crystal & system & theory & remark & result \\
\hline
Cu3Au-type Ir3Ta & - & r2SCAN meta-GGA & not checked against measurements & share of the projected density of states at the Fermi level (Ta s orbitals) 2 %; share of the projected density of states at the Fermi level (Ta p orbitals) 1 %; share of the projected density of states at the Fermi level (Ta d orbitals) 10 %; share of the projected density of states at the Fermi level (Ir s orbitals) 3 %; share of the projected density of states at the Fermi level (Ir p orbitals) 4 %; share of the projected density of states at the Fermi level (Ir d orbitals) 81 % \\
wurtzite-structure GaN containing 6.25 at.% zinc and 2.08 at.% molybdenum relative to total cations & stress-free, single Ga44Zn3MoN48 special quasirandom structure, collective polarization reversal through the hexagonal-BN-like intermediate & r2SCAN+rVV10 & not checked against measurements & switching barrier 428.7 meV per formula unit; energy of the reversed state relative to the start, with the dopants left in place -3.6 meV per formula unit; spontaneous polarization (half the charge switched along c) 133.3 μC/cm² \\
the reaction Ni(Cp)* → Ni(cyclo[CCHCHCHCH])* + H* on Si-terminated NiSi2(111) & - & optB88-vdW//rev-vdW-DF2 & this method puts whole depositions too far uphill & reaction energy (each species adsorbed separately) 0.07 eV \\
monoclinic HfO2(-111) bearing 2.3 terminal and 2.3 bridging OH groups per nm², after uptake of 4.6 HF per nm² & 1.31 nm² slab cell & HSE06//r2SCAN+rVV10 & a rebuilt layer, which a real surface needn't reach & shift of the vacuum level from the unmodified surface (against the potential deep in the slab) -0.47 eV \\
wurtzite-structure AlN containing 16.7 at.% calcium and 16.7 at.% silicon relative to total cations & (0001) film, +1% biaxial strain, one Al32Ca8Si8N48 SQS & r2SCAN meta-GGA & not checked against measurements & lattice constant a 3.217 Å; lattice constant c 5.052 Å \\
non-polar orthorhombic (Pbcn) HfO2 with Ce on 6.25% of the cation sites & stress-free, one quasi-random Hf30Ce2O64 cell & r2SCAN meta-GGA & not checked against measurements & energy relative to the polar Pca21 phase 22.8 meV per formula unit \\
a-InGaZnO4 at a low density of 5.24 g/cm³ & O atom (bonded to 2 In and 1 Ga at 1.84 to 2.19 Å), sample 8, generated by quenching, no defect introduced & r2SCAN with semicore states & such values missed their lab check; a learned potential made the glass & quadrupole coupling C_Q of ¹⁷O 4.49 MHz \\
Si(100)-(2×1):H with one H on each dimer atom & etch step (*Si)2(*SiH)SiCl + Cl2(g) → (*Si)2SiCl2 + *SiHCl (Cl2 breaking the Si-Si dimer bond), 1.18 nm² slab cell & transition-state theory on HSE06-D3(BJ)//r2SCAN+rVV10 & r2SCAN+rVV10 missed its lab check on barriers; a lower path may exist & log10 of the rate of crossing the barrier in s⁻¹ (from the gas at 1 Torr, per free site, 25 °C) -2.8; log10 of the rate of crossing the barrier in s⁻¹ (from the gas at 1 Torr, per free site, 250 °C) -0.4; log10 of the rate of crossing the barrier in s⁻¹ (from the gas at 1 Torr, per free site, 600 °C) 1.0; log10 of the rate constant of crossing the barrier in s⁻¹ (from the adsorbed state, 25 °C) 2.5; log10 of the rate constant of crossing the barrier in s⁻¹ (from the adsorbed state, 250 °C) 6.7; log10 of the rate constant of crossing the barrier in s⁻¹ (from the adsorbed state, 600 °C) 8.9 \\